Calculated properties

According to DFT (PBEsol), the band of the antisymmetric deformation of CH3 bonded to O (mixed with the umbrella of CH3 bonded to O; 16 modes per cell) on α-cristobalite SiO2(101) with 4.9 OCH3 per nm² (1.6 nm² cell) (remark: such values missed their lab check in r2SCAN+rVV10) has a harmonic wavenumber (intensity-weighted mean) of 1426 cm-1. At the r2SCAN meta-GGA level, a defect pair of interstitial H and a substitutional Sn impurity in diamond cubic Si (charge +1, Cs symmetry, local vibrational mode: the highest of 2, mainly a stretch of Si-H) (remark: rough, as the stretch pulls hard on its neighbours) shows a harmonic wavenumber of 2157 cm-1, a harmonic wavenumber (64-site cell, one k-point) of 2096 cm-1 and a harmonic wavenumber (D in place of the defect's H) of 1537 cm-1.